Simulation summary

PBEsol on HSE06 geometries predicts that Si_Ga–Ti_Ga in beta-gallium oxide (charge +1, spin 1/2, on the Ga site with 4 O at a mean 1.84 Å and the Ga site with 6 O at a mean 2.00 Å, about Cs symmetry, nucleus: Ga with 6 O at 1.93 to 2.08 Å, 3.07 Å from the atom with the most spin, mean of 2 alike) has an e²qQ/h for ⁶⁹Ga of -6.27 MHz and an integrated spin magnetization in the atom's Voronoi volume of 0.015 electrons.
LAK on r²SCAN geometries gives the metal atom (of those within 4 Å) whose 1s level changes most at interstitial H (charge +1) in amorphous In-Ga-Zn oxide (In:Ga:Zn = 2:1:1) (remark: such values missed their lab check; a learned potential made the glass; some sites aren't minima in HSE06; some sites include a lasting rearrangement of the glass) a mean absolute ⁶⁷Zn NQCC (C_Q) across 7 sites where that atom is Zn of 32.2 MHz, a ⁶⁷Zn C_Q magnitude (min of 7 Zn sites) of 9.2 MHz, a largest absolute ⁶⁷Zn quadrupole coupling constant C_Q among 7 sites occupied by Zn of 52.3 MHz and a standard deviation (1σ) of the magnitude of the ⁶⁷Zn quadrupolar coupling constant C_Q over 7 Zn sites of 17.4 MHz.
PBEsol predicts that Re randomly substituted for Ta in tantalum (Im-3m) (12.0 per 100 lattice sites) has a minimum Re–Re nearest-neighbor distance of 2.76 Å, a smallest separation between any rhenium atom and its nearest tantalum neighbour of 2.71 Å and a minimum Ta–Ta nearest-neighbor distance of 2.74 Å.
PBEsol gives N diffusion along the Ir(111)/O-terminated α-quartz SiO2(0001) coincidence interface (matched at 13:4 surface cells, rotated by 13.9°, SiO2 strained by -0.4% and -0.4%) (remark: the same calculation in r2SCAN missed its lab check; an idealized interface; some host atoms leave their sites in the lowest form) a N_i migration barrier, [-101] direction of 1.81 eV and a N_i migration barrier, [1-21] direction of 1.81 eV.